Calculated properties

| Compound | Symmetry | Case | Theory | Remark | Surface energy γ [J m⁻²] | experimental value |
|---|---|---|---|---|---|---|
| Heusler TiCo$_{2}$Sn (110) | - | 6.4 Å thick film | r2SCAN | doubtful: it includes the strain energy of another functional's geometry | 2.03 | - |
| face-centered cubic gold (111) | - | 11.8 Å thick film | PBEsol+D3(BJ) | doubtful: it includes the strain energy of another functional's geometry | 1.73 | Au (Fm-3m): mean surface energy 1.37 J/m² |
| LiAsSe$_{2}$ (110) | C2/m, #12 | 10.8 Å thick film | PET-OMAD-S (machine-learned potential) | - | 0.15 | - |
| Ti-Mo compound TiMo | Cmmm, #65 | (100)-oriented surface, 10.9 Å thick film | SCAN | doubtful: it includes the strain energy of another functional's geometry | 2.66 | - |
| Ag-Sn compound Ag$_{3}$Sn | Pmmn, #59 | (100)-oriented surface, 7.2 Å thick film | PBE | doubtful: it includes the strain energy of another functional's geometry | 0.53 | - |
| Li-In compound Li$_{3}$In | Fm-3m, #225 | (110)-oriented surface, 4.7 Å thick film | RPBE | doubtful: it includes the strain energy of another functional's geometry | 0.50 | - |
| Mn-Co compound MnCo$_{3}$ | Pm-3m, #221 | (111)-oriented surface, 5.9 Å thick film | PBEsol | doubtful | 2.87 | - |
| scandium indium nitride (Sc$_{5}$InN$_{6}$) | C2/m, #12 | (100)-oriented surface, 14.3 Å thick film | PBE | doubtful: it includes the strain energy of another functional's geometry | 2.78 | - |
| 3R-copper indium oxide (10-10) | - | 3.9 Å thick film | PBEsol | doubtful: it includes the strain energy of another functional's geometry | 1.31 | - |
| bcc elemental chromium (111) | - | 4.9 Å thick film | PBEsol | - | 3.96 | Cr (Im-3m): mean surface energy 2.3 J/m² (solid at melting point) |
| 2H-aluminum monophosphide (10-10) | - | 6.6 Å thick film | PET-OMAD-S+D3(BJ) (machine-learned potential) | - | 1.15 | - |
| indium metal (110) | Im-3m, #229 | 15.7 Å thick film | PBE | doubtful: it includes the strain energy of another functional's geometry | 0.25 | In (I4/mmm): mean surface energy 0.63 J/m² (generally measured just below the melting point) |
| dimagnesium plumbide (110) | Fm-3m, #225 | 19.6 Å thick film | LDA (VWN) | doubtful: it includes the strain energy of another functional's geometry | 0.62 | - |
| Ni-Zn-Al compound NiZnAl$_{2}$ | P2$_{1}$/m, #11 | (100)-oriented surface, 18.6 Å thick film | BLYP | doubtful: it includes the strain energy of another functional's geometry | 0.84 | - |
| SiC | R-3m | (11-20) surface, 10.8 Å film | PBE | - | 2.39 | SiC (phase not stated): mean surface energy 2.8 J/m² (ceramic) |
| WGeSi | I4mm | (110) surface, 6.9 Å film | PBE | doubtful: it includes the strain energy of another functional's geometry | 1.96 | - |
| Fe-Co-Ni compound Fe$_{3}$Co$_{2}$Ni | P4/mmm, #123 | (110)-oriented surface, 8.1 Å thick film | PBE | - | 2.02 | - |
| Ti-Nb-Ru compound TiNbRu$_{2}$ | P4/mmm, #123 | (110)-oriented surface, 4.4 Å thick film | LDA | doubtful: it includes the strain energy of another functional's geometry | 2.68 | - |
| C3Si5 | R3m | (11-20) surface, 4.8 Å film | WC | doubtful: it includes the strain energy of another functional's geometry | 1.68 | - |
| yttrium palladium germanide (YPdGe) | F-43m, #216 | (110)-oriented surface, 11.4 Å thick film | r2SCAN | doubtful: it includes the strain energy of another functional's geometry | 1.10 | - |
| strontium titanium tin oxide (Sr$_{2}$TiSnO$_{6}$) | I4/m, #87 | (100)-oriented surface, 11.2 Å thick film | PET-OMat-S+D3(BJ) (machine-learned potential) | - | 1.28 | - |
| CuPt-ordered Ga$_{2}$PAs (11-20) | - | 7.8 Å thick film | SCAN | doubtful: it includes the strain energy of another functional's geometry | 0.79 | - |
| NiAg3 | Pm-3m | (111) surface, 6.8 Å film | WC | doubtful: it includes the strain energy of another functional's geometry | 1.17 | - |
| Ir-Cu compound IrCu | P-6m2, #187 | (11-20)-oriented surface, 5.3 Å thick film | PBEsol | - | 2.56 | - |
| Pt-Cd-Zn compound Pt$_{2}$CdZn | P4/mmm, #123 | (110)-oriented surface, 6.1 Å thick film | r2SCAN | - | 1.46 | - |
| rhenium cobalt boride (ReCoB) | Pnma, #62 | (100)-oriented surface, 11.1 Å thick film | SevenNet-l3i5 (machine-learned potential) | - | 3.24 | - |
| aluminium nitride (110) | Fm-3m, #225 | 10.0 Å thick film | PBEsol | - | 3.43 | - |
| TaNb2C3 | Immm | (010) surface, 4.4 Å film | PBEsol | - | 1.90 | - |
| palladium nickel germanide (PdNiGe$_{2}$) | P2$_{1}$/m, #11 | (010)-oriented surface, 7.1 Å thick film | PBEsol | doubtful: it includes the strain energy of another functional's geometry | 1.56 | - |
| chalcopyrite CuGaSe2 | I-42d | (110) surface, 8.0 Å film | PET-OMAD-S (machine-learned potential) | - | 0.39 | - |
| ε-cobalt monosilicide (001) | - | 11.1 Å thick film | PBEsol | doubtful: it includes the strain energy of another functional's geometry | 2.27 | - |
| cubic BAs | F-43m | (110) surface, 6.8 Å film | PBEsol+D3 | doubtful: it includes the strain energy of another functional's geometry | 1.97 | - |